Simulation summary

We ran HSE06 on Ga4AlBN6 (R3) and found that its calculated Eg^dir is 4.103 eV.
We ran TASK on CaZn₂P₂ (No. 164) (-1.5% biaxial strain parallel to (0001)) and found that its calculated Eg^dir is 2.245 eV.
We ran HSE06 on LiBiF₆ (No. 149) and found that its calculated Eg^dir is 5.369 eV.
We ran HSE06 on In₄GeSb₂S (No. 121) and found that its calculated Eg^dir is 0.250 eV.
When In₂S₃ (No. 12) (in the Sn₂S₃ lattice) is calculated with LDA, the calculated Eg^dir is 0.761 eV. As measured, unstrained In2S3 (β, I41/amd) has a smallest direct gap of 2.03 eV (300 K, optical).
When Ca2MgSe3 (Immm) is calculated with rev-vdW-DF2, the calculated Eg^dir is 2.449 eV.
When CaCd₂Ga₂N₄ (No. 8) (in the CaMg₂Ga₂N₄ lattice) is calculated with HSE06, the calculated Eg^dir is 1.705 eV.
When Tl₃H₂F (No. 139) is calculated with rVV10, the calculated Eg^dir is 0.750 eV.